{"formula": "LiIn", "sg": "Pm-3m, No. 221", "xc": "LAK", "remark": "doubtful", "near-Fermi-level density of states (DOS, window half-width ≈ 0.2 eV) [states/eV per atom]": 0.267}
{"formula": "breithauptite (NiSb)", "sg": "P63/mmc", "case": "-2% uniaxial strain along [0001]", "xc": "r2SCAN", "near-Fermi-level density of states (DOS, window half-width ≈ 0.2 eV) [states/eV per atom]": 0.479, "⟨vF⟩ [10⁵ m/s]": 6.316, "strain energy [meV/atom]": 3.555, "stress along the uniaxial loading direction (positive for tension) [GPa]": -3.006}
{"formula": "TaNbN2", "sg": "P-6m2", "case": "+4.5% uniaxial strain along [11-20]", "xc": "LDA", "near-Fermi-level density of states (DOS, window half-width ≈ 0.2 eV) [states/eV per atom]": 0.078}
{"formula": "ScNiO3", "sg": "P4mm", "case": "at 1.5 GPa", "xc": "PBEsol", "near-Fermi-level density of states (DOS, window half-width ≈ 0.2 eV) [states/eV per atom]": 0.286}
{"formula": "CoAg2Cu", "sg": "R3m, No. 160", "case": "uniaxially strained by -3% along [0001], zero transverse strain", "xc": "PBE", "near-Fermi-level density of states (DOS, window half-width ≈ 0.2 eV) [states/eV per atom]": 0.715, "⟨vF⟩ [10⁵ m/s]": 4.080, "near-EF spin polarization [%]": -58.88, "largest atomic spin magnetic moment [μB]": 1.718, "strain energy [meV/atom]": 8.454, "stress along the uniaxial loading direction (positive for tension) [GPa]": -6.229}
{"formula": "PtPdAu6", "sg": "P4/mmm, No. 123", "xc": "PBE", "near-Fermi-level density of states (DOS, window half-width ≈ 0.2 eV) [states/eV per atom]": 0.430}
{"formula": "Ni3Cu3InBi", "sg": "Pm, No. 6", "case": "(001) in-plane biaxial strain of -0.5%", "xc": "PBEsol", "near-Fermi-level density of states (DOS, window half-width ≈ 0.2 eV) [states/eV per atom]": 0.533, "strain energy [meV/atom]": 0.477, "mean biaxial stress (tension positive) [GPa]": -0.962}
{"formula": "CuInO2", "sg": "P3m1", "case": "-2.25% biaxial strain in the (0001) plane, other dimensions held", "xc": "PBE", "near-Fermi-level density of states (DOS, window half-width ≈ 0.2 eV) [states/eV per atom]": 0.442, "⟨vF⟩ [10⁵ m/s]": 1.894, "mean biaxial stress (tension positive) [GPa]": -5.814}
{"formula": "InAl2P3", "sg": "P3m1, No. 156", "xc": "LDA", "remark": "doubtful", "near-Fermi-level density of states (DOS, window half-width ≈ 0.2 eV) [states/eV per atom]": 0.320}
{"formula": "TiNbAl6", "sg": "Cmmm, No. 65", "case": "-1% [100] uniaxial strain", "xc": "optB88-vdW", "near-Fermi-level density of states (DOS, window half-width ≈ 0.2 eV) [states/eV per atom]": 0.323, "strain energy [meV/atom]": 1.307, "stress along the uniaxial loading direction (positive for tension) [GPa]": -2.770}
{"formula": "Ru3Pt2Ni3", "sg": "P4mm, No. 99", "xc": "rev-vdW-DF2", "near-Fermi-level density of states (DOS, window half-width ≈ 0.2 eV) [states/eV per atom]": 1.336}
{"formula": "ordered Sn0.5Ge0.25Si0.25", "sg": "Pmm2, No. 25", "case": "(001) in-plane biaxial strain of -0.5%", "xc": "WC", "near-Fermi-level density of states (DOS, window half-width ≈ 0.2 eV) [states/eV per atom]": 0.059}
{"formula": "ZrW2", "sg": "Fd-3m", "xc": "LDA", "near-Fermi-level density of states (DOS, window half-width ≈ 0.2 eV) [states/eV per atom]": 0.482}
{"formula": "SnGe5Si2", "sg": "R3m", "case": "+1.5% biaxial strain in the (0001) plane, other dimensions held", "xc": "GFN1-xTB (tight binding)", "near-Fermi-level density of states (DOS, window half-width ≈ 0.2 eV) [states/eV per atom]": 0.047, "strain energy [meV/atom]": 5.005, "mean biaxial stress (tension positive) [GPa]": 2.119}
{"formula": "HfNi5", "sg": "F-43m, No. 216", "case": "[110], [001] shear strain component = +1.5%", "xc": "PBEsol", "remark": "doubtful: the k-mesh, or the interpolation on it, may be too coarse", "near-Fermi-level density of states (DOS, window half-width ≈ 0.2 eV) [states/eV per atom]": 1.103}
{"formula": "TiMoTe4", "sg": "P-6m2, No. 187", "case": "(0001) in-plane biaxial strain of +1.5%", "xc": "LDA", "near-Fermi-level density of states (DOS, window half-width ≈ 0.2 eV) [states/eV per atom]": 0.337}
{"formula": "ordered In0.5Ga0.5P", "sg": "R-3m, No. 166", "xc": "PBE", "near-Fermi-level density of states (DOS, window half-width ≈ 0.2 eV) [states/eV per atom]": 0.553, "⟨vF⟩ [10⁵ m/s]": 6.855}
{"formula": "NbWTe4", "sg": "P-6m2, No. 187", "xc": "LDA", "near-Fermi-level density of states (DOS, window half-width ≈ 0.2 eV) [states/eV per atom]": 0.579}
{"formula": "LiIrAu", "sg": "Imma, No. 74", "case": "-3.6% [100] uniaxial strain", "xc": "PBEsol", "near-Fermi-level density of states (DOS, window half-width ≈ 0.2 eV) [states/eV per atom]": 0.362, "stress along the uniaxial loading direction (positive for tension) [GPa]": -10.70}
{"formula": "Mn2PBr", "sg": "P3m1, No. 156", "xc": "LDA", "remark": "doubtful", "near-Fermi-level density of states (DOS, window half-width ≈ 0.2 eV) [states/eV per atom]": 0.567, "near-EF spin polarization [%]": -41.07}
{"formula": "ordered Sn0.5Ge0.5", "sg": "F-43m, No. 216", "xc": "PBEsol", "near-Fermi-level density of states (DOS, window half-width ≈ 0.2 eV) [states/eV per atom]": 0.046, "Hill-averaged shear modulus GH [GPa]": 30.85, "E_VRH [GPa]": 77.40, "relative total energy (P3m1 phase taken as zero) [meV/atom]": -49.85, "polycrystalline Poisson's ratio ν (Hill average)": 0.254, "Vickers hardness HV from an empirical formula [GPa]": 4.658}
{"formula": "D03 triiron silicide", "xc": "RPBE", "near-Fermi-level density of states (DOS, window half-width ≈ 0.2 eV) [states/eV per atom]": 0.756, "⟨vF⟩ [10⁵ m/s]": 2.868, "near-EF spin polarization [%]": -17.15, "largest atomic spin magnetic moment [μB]": 2.568, "measured": "ordered moment 2.2 μB (DO3, for Fe, B site)"}
{"formula": "ordered Zr1.5Ti1.5Hg", "sg": "R32, No. 155", "case": "(10-10) in-plane biaxial strain of -1%", "xc": "LDA", "near-Fermi-level density of states (DOS, window half-width ≈ 0.2 eV) [states/eV per atom]": 0.707, "strain energy [meV/atom]": 2.779, "mean biaxial stress (tension positive) [GPa]": -2.335}
{"formula": "TaW4Mo3", "sg": "Cmmm, No. 65", "case": "+2% [010] uniaxial strain", "xc": "SCAN", "near-Fermi-level density of states (DOS, window half-width ≈ 0.2 eV) [states/eV per atom]": 0.429}